At the rev-vdW-DF2 level, CH2CH adsorbed on Ir(100) (remark: some starts fell apart, so it may be short-lived) shows a shortest bond from adsorbate C to surface Ir of 2.08 Å, a shortest bond from adsorbate H to surface Ir of 1.74 Å, a longest C-H bond length within the adsorbate of 1.31 Å and a C-C bond length within the adsorbate of 1.47 Å.